DFT results

C$_{9}$H$_{14}$GdN$_{3}$O$_{10}$ (P$\bar{1}$); r2SCAN+rVV10 shifted to the HSE06 gap; principal refractive index at 589 nm (35° from a): 1.58; refractive index at 589 nm in a direction 49° from the b axis: 1.65; n(589 nm) at 40° from c: 1.72